Calculations on MgSc4In2HfO12 [C2] with HSE (remark: doubtful: it includes the strain energy of another functional's geometry) yield an energy of mixing from MgSc6HfO12 and MgIn6HfO12 in the C2 structure of -9.579 meV/atom.
With GGA-PBE, we obtain for MgScIn5HfO12 [C2] an energy of mixing from MgSc6HfO12 and MgIn6HfO12 in the C2 structure of -2.897 meV/atom.